2H-SiC in P63mc, no. 186, (11-20)-oriented surface, top layer SiC, then SiC | DFT-r2SCAN | displacement of surface silicon atoms away from the middle of the slab: -0.21 Å | displacement of surface carbon atoms away from the middle of the slab: -0.04 Å
La2MgCu2 intermetallic in P4/mbm, no. 127, (100)-oriented surface, top layer a half layer of Mg, then Cu | DFT-r2SCAN | displacement of surface magnesium atoms away from the middle of the slab: -0.29 Å
Mg2C3 in Pnnm, (001) surface, ending in Mg2C3 over Mg2C3 | DFT-r2SCAN | displacement of surface magnesium atoms away from the middle of the slab: -0.16 Å | displacement of surface carbon atoms away from the middle of the slab: -0.03 Å
Sb3Se4 in C2/m, no. 12, (20-1)-oriented surface, top layer Sb, then Se | r2SCAN+rVV10 | displacement of surface antimony atoms away from the middle of the slab: 0.03 Å
In4Se3S2 in C2/m, (100) surface, ending in In over Se | r2SCAN+rVV10 | displacement of surface indium atoms away from the middle of the slab: 0.67 Å
BaPt2Ga2 intermetallic in P21/c, no. 14, (100)-oriented surface, top layer Ga, then Pt and Ba | DFT-r2SCAN | displacement of surface gallium atoms away from the middle of the slab: 0.14 Å
Zr6CuO in P-1, (1-12) surface, ending in Zr over Zr4CuO | DFT-r2SCAN | displacement of surface zirconium atoms away from the middle of the slab: -0.01 Å
Sr3NaSbO6 in R-3c, no. 167, (11-20)-oriented surface, top layer 2 Sr, then 2 O | DFT-r2SCAN | displacement of surface strontium atoms away from the middle of the slab: -0.21 Å
C6H12ClCuNO5 in Cc, no. 9, (010)-oriented surface, top layer H, then Cl, O, CuCH2, H, OH, N, O, C, C and C2H2 | r2SCAN+rVV10 | displacement of surface hydrogen atoms away from the middle of the slab: 0.03 Å
gadolinium indium oxide Gd5In3O in I4/mcm, no. 140, (102)-oriented surface, top layer Gd, then In | DFT-r2SCAN | displacement of surface gadolinium atoms away from the middle of the slab: -0.28 Å
γ-SeO2 in Pmc21, (010) surface, ending in O over SeO (out of SeO3), 2 O (out of SeO3), Se, O, Se, 2 O and SeO | r2SCAN+rVV10 | displacement of surface oxygen atoms away from the middle of the slab: 0.02 Å
C40 VSi2, (10-11)-oriented surface, top layer a half layer of Si, then Si | DFT-r2SCAN | displacement of surface silicon atoms away from the middle of the slab: -0.11 Å
silver bismuth fluoride AgBi2F12 in P-1, no. 2, (001)-oriented surface, top layer F, then F and BiF | r2SCAN+rVV10 | displacement of surface fluorine atoms away from the middle of the slab: 0.04 Å
FeI3O9 in P63, no. 173, (11-20)-oriented surface, top layer a half layer of Fe, then O | DFT-r2SCAN | displacement of surface iron atoms away from the middle of the slab: -0.87 Å
βII-ZnLi2SiO4, (110)-oriented surface, top layer Zn, then O | DFT-r2SCAN | displacement of surface zinc atoms away from the middle of the slab: -0.33 Å
antiperovskite PbCa3O in Pm-3m, no. 221, (111)-oriented surface, top layer a half layer of O, then Ca3Pb | DFT-r2SCAN | displacement of surface oxygen atoms away from the middle of the slab: -0.41 Å